compound & symmetry & method & C$_{44}$ [GPa] \\
\hline
CdZn4S5 & I-4m2 & Stillinger-Weber (force field) & 25.27 \\